Computed values

4H-SiC, point defect V(Si), 4H polytype, charge -3, spin 1/2, on the quasi-cubic site of Si, about Cs symmetry, nucleus: C with 3 Si at 1.78 to 1.79 Å, 3.39 Å from the atom with the most spin, mean of 2 alike | r2SCAN on HSE06 geometries (remark: in a test radical the isotropic part was over 25% off the all-electron value) | isotropic ¹³C hyperfine coupling constant: 17.0 MHz | axial component b of the carbon-13 hyperfine tensor (A∥ = a + 2b): 7.27 MHz